First-principles data

| Compound | Symmetry | Method | Remark | Hole mass (harmonic mean over directions) [m_e] |
|---|---|---|---|---|
| hexagonal boron nitride | - | optB88-vdW | doubtful | 0.972 |
| ordered Hf₀.₅Zr₀.₅Sn₀.₅Si₀.₅O₄ | Pmmm | mBJ | - | 2.963 |